DFT results

SevenNet-0 (machine-learned potential) run on ordered Ba₀.₅Sr₀.₅TiO₃ in I4mm, #107, N replacing O (N_O) (6-fold site), site fraction 1/18 finished: ΔE_sub = 4.8 eV
PBE run on YRu₂Si₂ in I4/mmm, #139, Ca replacing Y (Ca_Y), site fraction 1/5 (remark: doubtful: it includes the strain energy of another functional's geometry) finished: ΔE_sub = 1.1 eV
PBE run on Si4C3Ge in P-43m, P substituting for Si, 1 in 32 (remark: doubtful) finished: ΔE_sub = 0.3 eV
PBEsol run on CdHgZnTe₃ in P1, #1, As replacing Te (As_Te) (site 1 of 6), site fraction 1/18 (remark: doubtful) finished: ΔE_sub = 1.0 eV
optB88-vdW run on ordered Hf₀.₅Zr₀.₅Mo₂ in F4̄3m, #216, vanadium replacing Zr, site fraction 1/4 (remark: doubtful: it includes the strain energy of another functional's geometry) finished: ΔE_sub = 1.6 eV
PBE run on AgCuAs₂Te₂ in Pmn2₁, #31, Br replacing Te (Br_Te) (next to 3 Ag and 1 As), site fraction 1/8 finished: ΔE_sub = 0.0 eV
PBE run on Zn₂SiO₄ phase II, Sb replacing Zn (Sb_Zn), site fraction 1/8 finished: ΔE_sub = 3.4 eV
LDA run on ordered Si₀.₅Ge₀.₅ in Cm, #8, B replacing Si (B_Si) (site 2 of 6), site fraction 1/18 finished: ΔE_sub = 0.7 eV
PBEsol run on Hg2Zn4Se3Te3 in P3m1, I substituting for Te (site 2 of 3), 1 in 9 finished: ΔE_sub = 0.5 eV
PBE run on Ti₈C₅ in R3̄m, #166, B replacing C (B_C) (site 2 of 3), site fraction 1/10 finished: ΔE_sub = 1.2 eV
SevenNet-l3i5 (machine-learned potential) run on VMoB₄ in Pmmm, #47, Ti replacing vanadium (Ti_V), site fraction 1/4 finished: ΔE_sub = -1.2 eV
SevenNet-l3i5 (machine-learned potential) run on ordered HgS₀.₅Te₀.₅ in R3m, #160, Cu replacing Hg (Cu_Hg) (next to 1 S and 3 Te), site fraction 1/14 finished: ΔE_sub = -0.2 eV
MACE-MPA-0 (machine-learned potential) run on orthorhombic CrB, W replacing Cr (W_Cr), site fraction 1/12 finished: ΔE_sub = 0.7 eV
rVV10 run on ordered SnS₀.₅Se₀.₅ in Pmn2₁, #31, Cl replacing S (Cl_S), site fraction 1/8 finished: ΔE_sub = -0.1 eV
MACE-MPA-0 (machine-learned potential) run on hexagonal CsMgCl₃ in P6₃/mmc, #194, Rb replacing Cs (Rb_Cs), site fraction 1/6 finished: ΔE_sub = 0.2 eV
r2SCAN run on NiSi₂ in Fm3̄m, #225, Fe replacing Ni (Fe_Ni), site fraction 1/16 (remark: doubtful) finished: ΔE_sub = -0.4 eV
revTPSS run on HfSiC₂ in R3m, #160, Ga replacing Si (Ga_Si), site fraction 1/7 (remark: doubtful: it includes the strain energy of another functional's geometry) finished: ΔE_sub = 1.6 eV
PET-OMAD-S (machine-learned potential) run on ordered Ga₀.₅Al₀.₅P₀.₅Sb₀.₅ in R3m, #160, Mg replacing Al (Mg_Al), site fraction 1/7 finished: ΔE_sub = -0.2 eV
revTPSS run on HfZrGe2O8 in C2, Sb substituting for Ge (site 2 of 2), 1 in 4 (remark: doubtful: it includes the strain energy of another functional's geometry) finished: ΔE_sub = 2.2 eV
PBE run on Ag₂SiTeO₆ in R3, #146, Ge replacing Si (Ge_Si), site fraction 1/4 (remark: doubtful: it includes the strain energy of another functional's geometry) finished: ΔE_sub = 3.0 eV
SevenNet-0 (machine-learned potential) run on antifluorite Li₂Se, Cl replacing Se (Cl_Se), site fraction 1/16 finished: ΔE_sub = -0.3 eV
PBEsol run on Fe3Ni in Fm-3m, Mn substituting for Ni, 1 in 8 finished: ΔE_sub = 0.3 eV
SevenNet-l3i5 (machine-learned potential) run on MgO in Fm-3m, Cl substituting for O, 1 in 27 finished: ΔE_sub = 5.6 eV
MACE-MPA-0 (machine-learned potential) run on alpha-Si3N4 in P31c, O substituting for N (site 2 of 4), 1 in 16 finished: ΔE_sub = -1.6 eV
PET-OMat-S (machine-learned potential) run on ordered TiW₀.₅Mo₀.₅Si₂ in Pmm2, #25, vanadium replacing Ti (next to 4 Mo, 6 Si and 2 Ti), site fraction 1/8 finished: ΔE_sub = 0.5 eV
PBE run on ordered CdSe₀.₂₅Te₀.₇₅ in P3m1, #156, Bi replacing Te (Bi_Te) (site 1 of 3), site fraction 1/12 finished: ΔE_sub = 1.7 eV
LDA run on AlBSb₂ in R3m, #160, Ge replacing B (Ge_B), site fraction 1/7 (remark: doubtful: it includes the strain energy of another functional's geometry) finished: ΔE_sub = -0.9 eV
PBEsol run on GeGaSbTe4, In substituting for Ge in a sheet, 1 in 4 finished: ΔE_sub = -0.5 eV
r2SCAN run on TiCoNiSi₆ in P3m1, #156, Ge replacing Si (Ge_Si) (next to 3 Co, 6 Si and 1 Ti), site fraction 1/24 finished: ΔE_sub = 0.7 eV
MACE-MPA-0 (machine-learned potential) run on InGaMgO₄ in R3m, #160, Sb replacing Mg (Sb_Mg), site fraction 1/4 finished: ΔE_sub = 4.9 eV
PET-OMAD-S (machine-learned potential) run on In₂CTe in R3m, #160, N replacing C (N_C), site fraction 1/7 finished: ΔE_sub = -1.5 eV
PBEsol run on α-CsCl, I replacing Cl (I_Cl), site fraction 1/16 finished: ΔE_sub = 0.9 eV